SevenNet-0 (machine-learned potential) run on orthorhombic-I ZrO2 finished: formation energy from the elements = -3.36 eV per atom [lab value: ZrO2 (phase not stated): formation enthalpy -1090 kJ/mol (298 K)]
MACE-MPA-0 (machine-learned potential) run on trigonal Ti4CSb2P [P-3m1], neutral C monovacancy, 32-atom supercell, elemental reference states finished: formation energy = 2.62 eV
SOGGA run on tetragonal CoPt6Ni5 [P4/mmm], neutral Pt monovacancy (next to 2 Co, 6 Ni and 4 Pt), 48 atoms per supercell finished: electronic density of states near the Fermi level (within about 0.4 eV) = 1.439 states/eV per atom, spin polarisation in the vicinity of the Fermi level = -41.36 %, M_tot per cell = 30.38 Bohr magnetons, highest spin moment of any atom = 1.992 Bohr magnetons
PBEsol+SOC run on trigonal Ba3SrFe2O9 [P-3m1] (remark: not the ground state) finished: highest spin moment of any atom = 2.254 Bohr magnetons, max. abs. orbital moment on a single atom = 0.003 Bohr magnetons
HSE06+D3 run on monoclinic SiSSe [P2_1/c], atomically thin sheet, 2-layer finished: average distance from each atom to its closest neighbor = 2.175 Å, thickness excluding van der Waals radii = 9.960 Å, avg. interlayer spacing = 6.525 Å
r2SCANh run on triclinic Na4In4AsP3 [P1] (remark: doubtful: it includes the strain energy of another functional's geometry) finished: ΔH_mix relative to NaInP (C2/m) and NaInAs (C2/m) = 1.017 meV/atom
PBEsol run on orthorhombic GaAl2B2N5 [Imm2], (010) face, d_slab = 14.3 Å finished: VBM depth below vacuum = 4.24 eV
PBEsol run on L12 Ni3Ge [Pm-3m] finished: electronic density of states near the Fermi level (within about 0.2 eV) = 0.591 states/eV per atom, Fermi-surface average of vF = 1.442 10⁵ m/s
PBEsol run on tetragonal CoPtNi3Al3 [P4mm], (110) face, d_slab = 6.0 Å finished: calculated bandgap energy = 0.00 eV
mBEEF run on orthorhombic Sr3Mg3In8 [Immm], substitutional Y impurity at the Sr site (17-fold site), 16.7% Y-doped finished: electronic density of states near the Fermi level (within about 0.4 eV) = 0.360 states/eV per atom
r²SCAN run on Sc2InN3 [Cmcm], (001) surface, 6.8 Å film finished: VBM depth below vacuum = 4.25 eV
PET-OMat-S (machine-learned potential) run on tetragonal Ti4CoZn3 [P4/mmm] finished: arithmetic mean of the Voigt and Reuss shear moduli = 32.74 GPa, Young's modulus (Voigt–Reuss–Hill average) = 90.01 GPa, C11 = 146.1 GPa, C12 = 103.4 GPa, C13 = 112.0 GPa, C33 = 130.9 GPa
HSE06 run on Mo3VS4Te4 [Imm2] finished: electronic density of states near the Fermi level (within about 0.4 eV) = 0.293 states/eV per atom
HSEsol run on trigonal La6RhCo2 [P-31m], (11-20) face, d_slab = 13.9 Å finished: electronic density of states near the Fermi level (within about 0.2 eV) = 0.785 states/eV per atom
PBEsol run on triclinic Mg2CuAs2O8 [P-1], (001) face, d_slab = 18.6 Å finished: highest spin moment of any atom = 0.624 Bohr magnetons
optPBE-vdW run on tetragonal LaTi7Ni4 [I-4m2], intermediate pair (remark: doubtful: it includes the strain energy of another functional's geometry) finished: pair association energy (negative favors association) = -0.225 eV
r²SCAN run on orthorhombic CaSn2Bi2 [Cmcm], (001) face, d_slab = 9.2 Å finished: work function φ = 3.78 eV
HSE06 run on SnNb2O6 [C2/c], (001) surface, 8.3 Å film finished: average distance from each atom to its closest neighbor = 1.865 Å, vertical distance between the film's topmost and bottommost nuclei = 7.847 Å, minimum distance between any two atoms = 1.696 Å
PET-OMat-S (machine-learned potential) run on ZrSHBr, neutral Br monovacancy in a sheet, 48-atom supercell, elemental reference states finished: formation energy = 2.66 eV
PBEsol run on CuRe2Co3Si3 [Amm2] finished: electronic density of states near the Fermi level (within about 0.4 eV) = 0.923 states/eV per atom
PBEsol run on hexagonal Zr3TiWSi3 [P-6c2], substitutional Hf impurity at the Zr site, 1-in-12 replacement finished: electronic density of states near the Fermi level (within about 0.4 eV) = 0.601 states/eV per atom
r²SCAN run on monoclinic Cd2Hg2Mg3Zn3Se10 [Pm] (remark: doubtful: it includes the strain energy of another functional's geometry) finished: formation energy from the elements = -0.87 eV per atom
HSE06 run on cubic KNa2GaH6 [Fm-3m] finished: calculated bandgap energy = 2.19 eV
LDA+SOC run on tetragonal LiMnPt2Sn2 [P-4m2] finished: magnetic moment = 0.58 μB per atom